Calculated properties

We ran HSE06+D3(BJ) on a freestanding sheet of ScSiSe₃ (R3̄) (1 ML) (remark: doubtful: it includes the strain energy of another functional's geometry) and found that its formation energy per atom is -1.1 eV per atom.

We ran HSE on Ga₆Al₂P₄Sb₃As (Cm) and found that its formation energy per atom is -0.4 eV per atom.

When Mg4Pd3Au (R-3m) is calculated with HSE (remark: doubtful: it includes the strain energy of another functional's geometry), the formation energy per atom is -0.8 eV per atom.

We ran r²SCAN on CaCu₂GeSe₄ (I4̄2m) and found that its formation energy per atom is -0.7 eV per atom.

We ran GGA-PBEsol on Mg₂Ge₂PAs₃ (C2) and found that its formation energy per atom is -0.2 eV per atom.

When Zr₈Zn₃CdO₂ (P1) is calculated with r²SCAN, the formation energy per atom is -1.0 eV per atom.

We ran MACE-MPA-0 (machine-learned potential) on In₇GaS₈ (Pm) and found that its formation energy per atom is -0.5 eV per atom.

We ran SevenNet-0 (machine-learned potential) on Ba8ZnHg3As2P6 (P1) (remark: doubtful: it relaxed to a cell whose proportions differ from the given one's by over 8%) and found that its formation energy per atom is -0.9 eV per atom.

We ran r²SCAN on HfNb3Pt4Ge4 (Pm) and found that its formation energy per atom is -0.7 eV per atom.

We ran HSE on Mn8Os2SiGe (C2/m) (remark: doubtful: it includes the strain energy of another functional's geometry) and found that its formation energy per atom is 0.3 eV per atom.

When CaRhN (P4/mmm) is calculated with GGA-PBEsol, the formation energy per atom is -0.7 eV per atom.

We ran PET-OMat-S (machine-learned potential) on Mg4Zn4SeTe7 (Pmm2) and found that its formation energy per atom is -0.7 eV per atom.

We ran vdW-DF3-opt1 on YZrGe (I4/mmm) (remark: doubtful: it includes the strain energy of another functional's geometry) and found that its formation energy per atom is -0.8 eV per atom.

When Ba₂SiGeTe₆ (P1) is calculated with GGA-PBEsol, the formation energy per atom is -0.7 eV per atom.

We ran r²SCAN on cadmium monoxide (I4/mcm) and found that its formation energy per atom is -1.1 eV per atom. When CdO (fcc, Fm-3m) is measured, the formation enthalpy is -258.2 kJ/mol (298 K).

When Hf₂CoNi₆ (C2/m) is calculated with GGA-PBEsol, the formation energy per atom is -0.4 eV per atom.

When Al₂SiTe (I4̄2d) is calculated with WC, the formation energy per atom is -0.1 eV per atom.

We ran r²SCAN on InSnBr₃ (R3̄) (remark: doubtful: it includes the strain energy of another functional's geometry) and found that its formation energy per atom is -0.9 eV per atom.

We ran SevenNet-0 (machine-learned potential) on Mo3Ga2B2 (Immm) and found that its formation energy per atom is 0.0 eV per atom.

When Ti3Fe5RuSi2Ge (Cm) is calculated with HSE, the formation energy per atom is -0.4 eV per atom.

When Cu₂ZnSiS₃Te (Cm) is calculated with LDA (remark: doubtful: it includes the strain energy of another functional's geometry), the formation energy per atom is -0.5 eV per atom.

When BeHgZnTe3 (Imm2) is calculated with MS1 (remark: doubtful: it includes the strain energy of another functional's geometry), the formation energy per atom is -0.3 eV per atom.

When Ti₁₀TaNbSb₄ (I4̄2m) is calculated with r²SCAN-L (remark: doubtful: it includes the strain energy of another functional's geometry), the formation energy per atom is -0.3 eV per atom.

When PbGaBO₄ (Pnma) is calculated with r²SCAN, the formation energy per atom is -2.1 eV per atom.

When ZrTaC (C2/m) is calculated with HSE (remark: doubtful: it includes the strain energy of another functional's geometry), the formation energy per atom is -0.7 eV per atom.

We ran PET-OMat-S (machine-learned potential) on Ta₁₂IrRh₃ (Fm3̄) and found that its formation energy per atom is -0.4 eV per atom.

We ran r²SCAN+D4+SOC on LiSrZnF6 (P312) (remark: doubtful: it includes the strain energy of another functional's geometry) and found that its formation energy per atom is -3.0 eV per atom.

We ran r²SCAN on LaGa₄Al (Cmcm) and found that its formation energy per atom is -0.4 eV per atom.

We ran optB88-vdW on TaRh3 (P63/mmc) (remark: doubtful: it includes the strain energy of another functional's geometry) and found that its formation energy per atom is -0.6 eV per atom.

When MgRhIn₂ (Cmcm) is calculated with r²SCAN, the formation energy per atom is -0.4 eV per atom.

When MgHf2Ir3 (P4/mmm) is calculated with r²SCAN, the formation energy per atom is -0.9 eV per atom.

When Ti₂V₃C₄ (C2/m) is calculated with HSE (remark: doubtful: it includes the strain energy of another functional's geometry), the formation energy per atom is -0.8 eV per atom.